Q: What does LDA give for the titanium niobium aluminum carbide TiNb₃Al₂C₂ (P3m1, #156)?
A: The density of states within about 0.4 eV of the Fermi level is 0.355 states/eV per atom.

Task: estimate the RPBE result for the O_N defect in molybdenum nitride MoN (P6₃/mmc, #194) (25% O).
Answer: density of states within about 0.4 eV of the Fermi level 0.591 states/eV per atom